Computed values

When the second intermediate formed during Si–N scission of SiF3-NHSiH3 (Si3N4 cluster model) by aqueous H3PO4 (2 further explicit waters, etchant at 1 mol/L, associative path; at this point: adduct) is calculated with B3LYP-D4/C-PCM, the length of the Si–N bond to the leaving group is 1.944 Å, the new Si–O bond length is 1.655 Å and the angle between the newly bound group and the leaving group at the reaction center is 88 deg.
When chromium in an interstitial position in HfZrO4 (HZO) (space group #4) (alloy with an ordered atomic arrangement) is calculated with HSE, the nearest-neighbour distance dNN of Cr (neighbour: O), charge +5 is 1.67 Å, the nearest-neighbour distance dNN of Cr (neighbour: O), charge +4 is 1.81 Å, the nearest-neighbour distance dNN of Cr (neighbour: O), charge +3 is 1.89 Å, the nearest-neighbour distance dNN of Cr (neighbour: O), charge +2 is 1.93 Å, the nearest-neighbour distance dNN of Cr (neighbour: O), charge +1 is 1.95 Å and the nearest-neighbour distance dNN of Cr (neighbour: O), charge -1 is 1.96 Å.
When diffusion of the interstitial H along the Σ3 (112)[1-10] symmetric tilt grain boundary in rock-salt TiN is calculated with RPBE (remark: not checked against measurements), the lowest activation energy for migration along the boundary minus that in the bulk is 0.97 eV and the migration barrier in the easiest direction minus the bulk's, plus the segregation energy is -1.59 eV.
We ran HSE on nitrogen vacancy near the interface of (1-100)-oriented GaN with SiO2 (1.7 Å inside the GaN layer from interface no. 1, 4-fold Ga coordination) (remark: one site in one model; one charge is only metastable; the defect moves or rebonds away from this site; includes a wider rearrangement of the stack; this method missed its lab check; includes rebonding) and found that its configuration coordinate displacement ΔQ for the +1/-1 transition is 7.3 amu^½ Å.